Formula, System, Functional, Remark, Result
bare TiN(100), "tricarbonyl(trimethylenemethane)ruthenium adsorbed on a full inhibitor layer of p-toluidine (bound by toluidine → C7H8N* + ½ H2; 5.6 per nm²), 1.78 nm² cell", r2SCAN+rVV10, its electronic state is in doubt, minimum interatomic distance between O of the adsorbed molecule and H of the inhibitor layer 2.61 Å; Ru height of the precursor above the pristine layer's top heavy atom 4.0 Å; Bader net charge of the adsorbate -0.02 e
uncovered WC(0001) terminated by W, "tricarbonyl(trimethylenemethane)ruthenium adsorbed on a full inhibitor layer of aniline (bound by aniline → C6H6N* + ½ H2; 3.4 per nm²), 0.88 nm² cell", r2SCAN+rVV10, the layer has a lower form, minimum interatomic distance between O of the adsorbed molecule and H of the inhibitor layer 2.47 Å; Ru height of the precursor above the pristine layer's top heavy atom 1.8 Å; Bader net charge of the adsorbate -0.04 e
"clean CoSi2(111) whose top three atomic planes are Si, Co and Si, in that order", "tricarbonyl(trimethylenemethane)ruthenium adsorbed on a full inhibitor layer of aniline (bound by aniline → C6H6N* + H*; 3.6 per nm²), 1.10 nm² cell", r2SCAN+rVV10, -, minimum interatomic distance between O of the adsorbed molecule and H of the inhibitor layer 2.54 Å; Ru height of the precursor above the pristine layer's top heavy atom 1.9 Å; Bader net charge of the adsorbate -0.03 e
molybdenum (110) surface with an ordered (2×1) oxygen adlayer in three-fold hollows at half-monolayer coverage, "MoO2Cl2 adsorbed on a full inhibitor layer of aniline (bound by aniline → C6H6N* + ½ H2; 3.9 per nm²), 1.82 nm² cell", r2SCAN+rVV10, -, minimum interatomic distance between O of the adsorbed molecule and H of the inhibitor layer 2.40 Å; Mo height of the precursor above the pristine layer's top heavy atom 1.3 Å; Bader net charge of the adsorbate -0.24 e
clean (110) surface of tungsten, "(cyclopentadienyl)trimethoxohafnium adsorbed on a full inhibitor layer of aniline (bound by aniline → C6H6N* + ½ H2; 2.7 per nm²), 1.48 nm² cell", r2SCAN+rVV10, -, minimum interatomic distance between O of the adsorbed molecule and H of the inhibitor layer 2.13 Å; Hf height of the precursor above the pristine layer's top heavy atom 1.1 Å; Bader net charge of the adsorbate 0.00 e
bare Ru(0001), "tris(acetylacetonato)ruthenium adsorbed on a full inhibitor layer of butanethiol (bound by BuSH → C4H9S* + ½ H2; 5.7 per nm²), 1.57 nm² cell", r2SCAN+rVV10, -, minimum interatomic distance between O of the adsorbed molecule and H of the inhibitor layer 2.40 Å; Ru height of the precursor above the pristine layer's top heavy atom 3.9 Å; Bader net charge of the adsorbate -0.16 e
bare Cu(111), "dicarbonyl(cyclopentadienyl)(ethyl)ruthenium adsorbed on a full inhibitor layer of aniline (bound by aniline → C6H6N* + ½ H2; 5.4 per nm²), less one molecule per cell,, 1.48 nm² cell", r2SCAN+rVV10, -, minimum interatomic distance between O of the adsorbed molecule and H of the inhibitor layer 2.52 Å; Ru height of the precursor above the pristine layer's top heavy atom 3.5 Å; Bader net charge of the adsorbate -0.02 e